Formula; Space group; Case; Functional; Remark; Result; observed
ZrTe; Fm-3m; -; revTPSS; -; heat of formation -0.58 eV/atom; -
SnGeSi14; P-42m; +3% uniaxial strain along [001]; r2SCAN; -; mean lateral strain ε_lat -0.771 %; -
HfMoN2; P-6m2; on the lattice of HfZrN2; r2SCAN; doubtful; ⟨vF⟩ 3.168 10⁵ m/s; -
LuFe3B4O12; R32; -; r2SCAN; -; total magnetic moment per atom 0.25 Bohr magnetons per atom; -
kalsilite (KAlSiO4); P63; -; PBEsol; -; heat of formation -2.86 eV/atom; formation enthalpy -2114.5 kJ/mol (kalsilite, 298 K)
Sr2ZrRuO6; I4/m; biaxial ε∥ = -0.8%, (100) plane; PBE; -; "lattice parameter c 8.098 Å; mass per unit volume 5.858 g cm⁻³; mean nearest-neighbour distance 2.126 Å; d_min(Zr–first shell) 2.065 Å; distance from zirconium to the furthest atom in its first coordination sphere 2.086 Å; strain perpendicular to the (100) plane 0.700 %"; -
PbZnSiS4; R3m; external pressure of 4.5 GPa; optB88-vdW; -; atomic volume 21.1 A^3/atom; -
CdTe; P63mc; -; PBEsol; -; "mass per unit volume 5.810 g cm⁻³; mean nearest-neighbour distance 2.813 Å; a 4.594 Å; lattice parameter c 30.02 Å; average nearest-neighbor distance at the 4-coordinate Te site 2.814 Å"; CdTe (F-43m): density 5.9 g/cm³ (298 K)
Zn2SSe; P3m1; -1% uniaxial strain along [0001]; HSE06@PBE; -; theoretical bandgap energy 2.56 eV; -
V4Al6O15; P1; -; r2SCAN; -; largest on-site spin moment 1.830 μB; -
B1-MoN; Fm-3m; -; PBEsol; without LO-TO splitting; ω_max(Γ) 194 cm⁻¹; -
Ni6TaGeSi; P-6; -; PW91; -; atomic volume 12.3 A^3/atom; -